{"compound": "TaTe4W", "space_group": "Pmn21, orthorhombic", "method": "DFT (r2SCAN)", "width of the hyperbolic range of photon energy [eV]": 0.00, "chroma C*": 3, "lightness L*": 67, "redness a*": 2, "yellowness b*": -2, "least plasma energy over polarisations [eV]": 1.25}
{"compound": "SmRhP", "space_group": "I41md", "method": "DFT (r2SCAN)", "remark": "4f moments left out", "magnetic moment [μB/atom]": 0.00}
{"compound": "Li2NaSb", "space_group": "Fm-3m, cubic", "method": "hybrid DFT (HSE06)", "calculated least direct gap [eV]": 2.41, "calculated band gap with spin-orbit coupling [eV]": 1.01}
{"compound": "spinel GeMg2O4", "method": "hybrid DFT (HSE06)", "calculated least direct gap [eV]": 5.22, "expt.": "GeMg2O4 (spinel, Fd-3m): optical gap = 5.1 eV (film, spectroscopic ellipsometry)"}
{"compound": "HfNi2Si2", "space_group": "I4/mmm", "method": "DFT (r2SCAN)", "phonon-limited resistivity at 300 K along the best direction in r2SCAN [μΩ cm]": 8.35, "ratio of the highest to the lowest resistivity by direction in r2SCAN": 1.85, "phonon-limited resistivity at 77 K by Ziman's formula in r2SCAN [μΩ cm]": 1.76, "rise of the phonon-limited resistivity with temperature at 300 K in r2SCAN [% per K]": 0.38, "Drude lifetime of the electrons at 300 K in r2SCAN [fs]": 13.4, "plasma energy in r2SCAN [eV]": 5.51}
{"compound": "LuPb3", "space_group": "Pm-3m, cubic", "method": "DFT (PBEsol)", "logarithmic mean energy of the phonons that couple [meV]": 5.4, "London penetration depth without defects [nm]": 41, "coherence length without defects [nm]": 143, "spread of the superconducting gap over the Fermi surface [%]": 34, "product of λ and the phonons' mean square energy [meV²]": 46}
{"compound": "BeP2O4F4", "space_group": "C2", "method": "PBE0", "calculated band gap [eV]": 8.83}
{"compound": "Na4O12SnW3", "space_group": "Cc, monoclinic", "method": "r2SCAN+rVV10", "formation energy [eV/atom]": -2.20}